When the Au-B pair (Au_Si–B_Si) in Si (charge 0, Cs but nearly C3v symmetry, local vibrational mode: the highest of 2) is calculated with HSE06 at r²SCAN's lattice (remark: the ground state's spin is unsure; another spin is lower in r2SCAN), the harmonic wavenumber (64-site cell, one k-point) is 672 cm-1.
We ran HSE06 at r²SCAN's lattice on Sn on Hf's site next to interstitial N in monoclinic HfO2 in P21/c (charge +3, C1 symmetry, local vibrational mode: the highest of 2) (remark: its lab check passed, but had no case like this; the structure may be metastable in r2SCAN) and found that its harmonic wavenumber (96-site cell, one k-point) is 1102 cm-1.
When the band of the Ge-H stretch of GeH bonded to three Ge (2 modes per cell) at the reacting site after the step AsH3(g) → AsH2* + H* (at two bonded surface atoms (bare Ge and bare Ge)) on H-terminated Ge(110) (apart from the reaction site) (1.4 nm² surface cell) is calculated with rev-vdW-DF2 (remark: the product may have lower forms), the harmonic wavenumber (intensity-weighted mean) is 1950 cm-1.
We ran rev-vdW-DF2 on the band of the umbrella of SiH3 bonded to Si (one mode per cell) at the reacting site after the step SiH2(g) + H* → SiH3* (at a surface Si atom at a step's edge; with very narrow terraces) on H-covered 4H-SiC(000-1) with bilayer steps (2.6 nm² cell) (remark: the product may have lower forms) and found that its harmonic wavenumber is 860 cm-1.
When the band of the N-H stretch of hydrogen-bonded NH2 bonded to two Si (the higher in wavenumber of 2 such; one mode per cell) at the reacting site before the step N-MoF5* + N2H4 → N-MoF4(NHNH2)* + HF (earlier: MoF6 binds at N-H and loses F as HF; one surface proton had also moved) on β-Si₃N₄(0001) with 6.0 NH₂/nm² and 6.0 NH/nm² (1.5 nm² surface cell) is calculated with r²SCAN+rVV10 (remark: such values missed their lab check in r2SCAN+rVV10), the harmonic wavenumber is 3002 cm-1 and the harmonic wavenumber with D in place of H is 2193 cm-1.
When interstitial H in MgO in Fm-3m (charge -1, Td symmetry, local vibrational mode: the only one, 3-fold degenerate) is calculated with r2SCAN, the harmonic wavenumber is 1737 cm-1 and the harmonic wavenumber (D in place of the defect's H) is 1249 cm-1.
When the band of the antisymmetric deformation of CH3 bonded to C (mixed with the antisymmetric deformation of CH3 bonded to O; 2 modes per cell) at the reacting site after the step O-H* + Si(nPr)(OMe)3 → O-Si(nPr)(OMe)2* + MeOH on α-cristobalite SiO2(101) with 4.9 single silanols per nm² (1.6 nm² cell) is calculated with rev-vdW-DF2 (remark: such values missed their lab check in r2SCAN+rVV10; the product may have lower forms), the harmonic wavenumber (intensity-weighted mean) is 1437 cm-1.
We ran ωB97X-D3(BJ) on gaseous Re(O)H (name: hydridooxorhenium) (remark: a ground state's spin is unsure) and found that its harmonic wavenumber (mode 1 of 3 in ascending order) is 622 cm-1, its harmonic wavenumber (mode 2 of 3 in ascending order) is 1098 cm-1 and its harmonic wavenumber (mode 3 of 3 in ascending order) is 2066 cm-1.
When the vacancy-H pair (V_O–Hᵢ) in zircon-type HfSiO₄ (charge +1, Cs symmetry, local vibrational mode: the 2nd highest of 2, a bend or wag of H across its bond to Si, in a phonon gap) is calculated with RPBE at r²SCAN's lattice (remark: its lab check passed, but had no case like this; the H fills the vacancy), the harmonic wavenumber is 759 cm-1.
When a P dopant on a Ga site (P_Ga) in monoclinic Ga₂O₃ (charge +2, at a 4-fold site of Ga, Cs symmetry, local vibrational mode: the 3rd highest of 4) is calculated with HSE06 at r²SCAN's lattice (remark: its lab check passed, but had no case like this), the harmonic wavenumber is 980 cm-1.
We ran PBEsol on the band of the O-H stretch of OH bonded to two Al (the higher in wavenumber of 2 such; 2 modes per cell) at the reacting site before the step O-H* + SiH2Cl2 → O-SiH2Cl* + HCl on α-Al₂O₃(0001) (hydroxylated, bridging OH: 15.3 nm⁻²) (1.4 nm² surface cell) (remark: such values missed their lab check in r2SCAN+rVV10) and found that its harmonic wavenumber (intensity-weighted mean) is 3757 cm-1.
When gaseous BeI2⁺ (doublet, cation of: beryllium diiodide) is calculated with ωB97X-D3(BJ), the harmonic wavenumber (mode 1 of 4 in ascending order) is 74 cm-1, the harmonic wavenumber (mode 2 of 4 in ascending order) is 121 cm-1, the harmonic wavenumber (mode 3 of 4 in ascending order) is 142 cm-1 and the harmonic wavenumber (mode 4 of 4 in ascending order) is 772 cm-1.
We ran r2SCAN on a P dopant on a Zn site (P_Zn) in zinc oxide (ZnO) (charge +3, C3v symmetry, local vibrational mode: the highest of 3 found about its light atoms, 2-fold degenerate) (remark: its lab check passed, but had no case like this; further local modes may be missing) and found that its harmonic wavenumber is 938 cm-1 and its harmonic wavenumber (from the fewer displacements used to compare functionals) is 940 cm-1.
We ran ωB97X-D3(BJ) on gaseous ReO2H (name: hydridodioxorhenium) (remark: a ground state's spin is unsure) and found that its harmonic wavenumber (mode 1 of 6 in ascending order) is 155 cm-1, its harmonic wavenumber (mode 2 of 6 in ascending order) is 288 cm-1, its harmonic wavenumber (mode 3 of 6 in ascending order) is 718 cm-1, its harmonic wavenumber (mode 4 of 6 in ascending order) is 1020 cm-1, its harmonic wavenumber (mode 5 of 6 in ascending order) is 1083 cm-1 and its harmonic wavenumber (mode 6 of 6 in ascending order) is 2094 cm-1.
We ran r²SCAN+rVV10 on the band of the bend of OH bonded to three La (mixed with the bend of OH bonded to two La; the 4th highest in wavenumber of 6 such; 5 modes per cell) on hydroxylated (0001) surface of hexagonal La₂O₃ with 10.0 OH groups per square nanometer (1.2 nm² surface cell) (remark: such values missed their lab check in r2SCAN+rVV10; one of several forms of this termination) and found that its harmonic wavenumber (intensity-weighted mean) is 622 cm-1 and its harmonic wavenumber with D in place of H is 467 cm-1.
When a Si dopant on an In site (Si_In) in cubic In₂O₃ (charge +1, S6 symmetry, local vibrational mode: the 2nd highest of 3 found about its light atoms, in a phonon gap) is calculated with PBEsol at r²SCAN's lattice (remark: its lab check passed, but had no case like this; further local modes may be missing; may lie within the host's longitudinal optical band), the harmonic wavenumber is 261 cm-1.
We ran PBEsol on the band of the bend of NH bonded to three Ga (2 modes per cell) at the reacting site before the step H* + H* → H2(g) (at two bonded surface atoms (Ga-H and N-H)) on otherwise clean GaN(10-10) (1.3 nm² surface cell) and found that its harmonic wavenumber (intensity-weighted mean) is 921 cm-1.
When the Nb-Si pair (Nb_Zr–Si_Zr) in monoclinic ZrO₂ in P2₁/c (charge -1, C1 symmetry, local vibrational mode: the highest of 2, mainly a stretch of O-Si) is calculated with HSE06 at r²SCAN's lattice (remark: its lab check passed, but had no case like this), the harmonic wavenumber is 946 cm-1.
When the band of the O-H stretch of weakly hydrogen-bonded OH bonded to Al (the lower in wavenumber of 2 such; 5 modes per cell) on AlN(0001) slab with its topmost Al atoms present as 75% Al–OH and 25% Al–H₂O (1.0 nm² surface cell) is calculated with r²SCAN+rVV10 (remark: the slab has an unscreened polarization field; noisy force constants), the harmonic wavenumber (intensity-weighted mean) is 3710 cm-1 and the harmonic wavenumber with D in place of H is 2700 cm-1.
When gaseous IrS2⁺ (singlet, rearranged, cation of: iridium disulfide) is calculated with ωB97X-D3(BJ) (remark: a ground state's spin is unsure), the harmonic wavenumber (mode 1 of 3 in ascending order) is 276 cm-1, the harmonic wavenumber (mode 2 of 3 in ascending order) is 313 cm-1 and the harmonic wavenumber (mode 3 of 3 in ascending order) is 658 cm-1.
We ran ωB97X-D3(BJ) on gaseous AlCl2Br⁻ (doublet, anion of: bromodichloroaluminium) and found that its harmonic wavenumber (mode 1 of 6 in ascending order) is 105 cm-1, its harmonic wavenumber (mode 2 of 6 in ascending order) is 113 cm-1, its harmonic wavenumber (mode 3 of 6 in ascending order) is 173 cm-1, its harmonic wavenumber (mode 4 of 6 in ascending order) is 335 cm-1, its harmonic wavenumber (mode 5 of 6 in ascending order) is 424 cm-1 and its harmonic wavenumber (mode 6 of 6 in ascending order) is 459 cm-1.
We ran rev-vdW-DF2 on the band of the C-H stretch of CH3 bonded to three Ru (one mode per cell) at the reacting site before the step Me* + H* → CH4 (earlier: CH4 dissociates at a bond to H) on bare Ru(0001) (1.0 nm² cell) (remark: such values missed their lab check in r2SCAN+rVV10) and found that its harmonic wavenumber is 2849 cm-1.
When gaseous BFI2⁻ (doublet, anion of: fluorodiiodoborane) is calculated with ωB97X-D3(BJ), the harmonic wavenumber (mode 1 of 6 in ascending order) is 88 cm-1, the harmonic wavenumber (mode 2 of 6 in ascending order) is 211 cm-1, the harmonic wavenumber (mode 3 of 6 in ascending order) is 251 cm-1, the harmonic wavenumber (mode 4 of 6 in ascending order) is 437 cm-1, the harmonic wavenumber (mode 5 of 6 in ascending order) is 516 cm-1 and the harmonic wavenumber (mode 6 of 6 in ascending order) is 1105 cm-1.